formula & symmetry & functional & result \\
\hline
Ti$_2$NiCu & P4/mmm, #123 & r2SCAN meta-GGA & average Ti Bader charge 1.27 e; average Ni Bader charge -1.36 e; average Cu Bader charge -1.17 e \\
Hf$_3$Se$_4$ & P6$_3$/m, #176 & r2SCAN meta-GGA & average Hf Bader charge 1.68 e; average Se Bader charge -1.26 e \\
C$_{16}$H$_{32}$In$_2$N$_4$ & P$\bar{1}$, #2 & r²SCAN+rVV10 & average N Bader charge -1.31 e; average H Bader charge -0.04 e; average In Bader charge 1.10 e; average C Bader charge 0.27 e \\
Mg2HfSnN4 & P2/m & r2SCAN meta-GGA & average Mg Bader charge 1.72 e; average Hf Bader charge 2.42 e; average Sn Bader charge 2.11 e; average N Bader charge -1.99 e \\
Ba$_2$(O$_2$)F$_2$ & C2/m, #12 & r2SCAN meta-GGA & average Ba Bader charge 1.65 e; average O Bader charge -0.79 e; average F Bader charge -0.86 e \\
YMg$_2$Pd$_3$ & P4/mmm, #123 & r2SCAN meta-GGA & average Y Bader charge 1.62 e; average Mg Bader charge 1.57 e; average Pd Bader charge -1.59 e \\
ScCuGe & P$\bar{6}$2m, #189 & r2SCAN meta-GGA & average Sc Bader charge 1.55 e; average Cu Bader charge -0.29 e; average Ge Bader charge -1.26 e \\
ordered Sr$_{0.5}$Ca$_{0.5}$Se & P6$_3$/mmc, #194 & r²SCAN+rVV10 & average Sr Bader charge 1.49 e; average Ca Bader charge 1.50 e; average Se Bader charge -1.50 e \\